According to DD-RSH-CAM, a neutral P vacancy (site 3 of 4) in Al2PAs (space group P1) (32-atom cell) (remark: doubtful) has a net spin magnetization integrated over the cell of 0.250 Bohr magnetons and a maximum site-projected spin moment of 0.049 Bohr magnetons. According to DFT (PBEsol), Y<sub>3</sub>Rh<sub>2</sub>ZnAu<sub>2</sub> (space group No. 40) has a formation enthalpy of -0.7 eV per atom. At the HISS+SOC level, Cs<sub>2</sub>Hg<sub>3</sub>Sn<sub>2</sub>S<sub>8</sub> (space group No. 2) shows a calculated band gap E<sub>g</sub> of 3.2 eV. According to MACE-MPA-0 (machine-learned potential), a neutral Ni antisite on the Ga site (NiGa) in MnRuNiGa (space group No. 216) (32-atom supercell, referenced to the pure elements) has a defect formation enthalpy ΔH<sub>f</sub> of 1.4 eV. At the PBEsol+U level, a Mn-for-Li substitution (MnLi) in LiBaBO<sub>3</sub> (space group No. 14) (1 out of 4) shows a net spin magnetization integrated over the cell of 4 Bohr magnetons and a maximum site-projected spin moment of 4.356 Bohr magnetons. According to SOGGA, the (010) surface of η-AuSn4 (space group Ccce) (11.7 Å film) (remark: doubtful) has a density of states within about 0.2 eV of the Fermi energy of 0.511 states/eV per atom. At the hybrid DFT (HSE06) level, neutral interstitial As (As<sub>i</sub>) in CsMg<sub>2</sub>Cd<sub>2</sub>As<sub>3</sub> (space group No. 47) (32-atom supercell) shows a calculated largest energy gap near the Fermi level of 0.518 eV and a calculated HOMO-LUMO energy gap ΔE<sub>HL</sub> of 0.000 eV. According to r²SCAN+SOC, HfZrTi<sub>3</sub>N<sub>5</sub> (space group No. 160) has a density of states within about 0.4 eV of the Fermi energy of 0.378 states/eV per atom. According to DFT (LDA), the Ti<sub>2</sub>Mo<sub>3</sub>Si<sub>4</sub>(100) surface (space group No. 14) (12.3 Å thick film) has a calculated band gap E<sub>g</sub> of 0.0 eV. According to hybrid DFT (HSE06), neutral O at an interstitial site (O<sub>i</sub>) in Mo<sub>6</sub>MnTe<sub>6</sub> (space group No. 12) (26-atom supercell, referenced to the pure elements) (remark: not the ground state; doubtful: it includes the strain energy of another functional's geometry) has a defect formation enthalpy ΔH<sub>f</sub> of 0.0 eV. According to DFT (r2SCAN), a neutral As-on-Ni antisite in CaNi2SiAs (space group I4mm) (25-atom cell) has a density of states within about 0.4 eV of the Fermi energy of 0.485 states/eV per atom. According to DFT (r2SCAN), the MgY<sub>2</sub>Te<sub>4</sub>(110) surface (space group No. 12) (12.2 Å thick film) has an ionization potential (IP) of 5.5 eV.